| Crystal | Case | Theory | Remark | net Rh gain per ALD cycle at a substrate temperature of 200 °C [atoms/nm²] |
|---|---|---|---|---|
| thermal ALD of Rh on Rh(211) from Rh(MeCp)(chd), then H2O | doses: 10 Pa for 2 s then 100 Pa for 10 s, with 5 s purges, chd: 1,3-cyclohexadiene | a mean-field microkinetic model on rev-vdW-DF2 (worse than guessing on published processes) | this model missed its lab check; every site acts as a step edge in the model; the precursor already loosens a ligand as it lands; the model has no sink for the precursor's carbon, so any that stays limits growth; by-products leave only because the model's crowding weakens their binding; unlimited, CVD-like growth from an endless supply of gas, with solid C favoured | 1.2 |